The (001) surface of rock-salt SnAs (space group Fm-3m) (17.1 Å film) was studied in WC (remark: doubtful), where its surface energy equals 0.58 J/m².